{"formula": "Hf1 Pd2 Si4 Ta3", "sg": "Cm", "xc": "r²SCAN", "avg. distance from Hf to its 15 NNs [Å]": 2.992, "avg. distance from Ta to its 15 NNs [Å]": 2.982}